* low-cristobalite SiO2(101) (single-silanol coverage: 4.9 nm⁻²), band of the bend of OH bonded to Si (mixed with the Si-O stretch of OH bonded to Si; motion of the slab's own bonds; one mode per cell) at the reacting site before the step O-H* + Hf(NEt2)4 → O-Hf(NEt2)3* + HNEt2, 1.6 nm² cell: r²SCAN+rVV10 share of the assigned vibration in the band 61 %
* wurtzite Zn0.67Mg0.33O with uncompensated vacancies on 4.17% of the O sites, stress-free, one quasi-random Zn32Mg16O46 cell, uniform polarization reversal through the layered hexagonal structure: LDA (remark: not checked against measurements) polarisation switching barrier 61.5 meV per formula unit, reaction energy of polarization switching, E_final − E_initial, without dopant rearrangement -0.3 meV per formula unit, spontaneous polarisation along c, taken as half the switched charge 85.2 μC cm⁻²
* beta-Si3N4 (P63/m), P on Si's site next to P on Si's site, net spin 1 μB at charge -1 and 0 μB at charge -2: HISS (remark: it has rearranged away from the named sites; one charge is never the lowest (negative U)) configuration-coordinate difference ΔQ between the q = -1 and q = -2 equilibrium geometries 2.16 amu^½ Å, largest atomic displacement between the -1 and -2 charge states 0.26 angstrom
* amorphous oxide with a metal composition of In:Ga:Zn = 1:1:4, In atom (neighbours O at 2.06, 2.15, 2.23, 2.23 and 2.39 Å; H at 1.83 Å; nearest metal Zn at 3.03 Å; 1.83 Å from the defect) at interstitial H (charge -1; as H on metal; nearest metals In at 1.8 Å, In at 2.1 Å, Zn at 2.2 Å, Zn at 2.4 Å and Zn at 3.2 Å): HSE06 ΔSCF on r²SCAN geometries (remark: not checked against measurements; a learned potential made the glass; usually not the lowest form at this charge; without the cell's charged background, about 0.2 eV higher per unit of positive charge) In 3d BE shift vs. mean In BE of the defect-free film -0.28 eV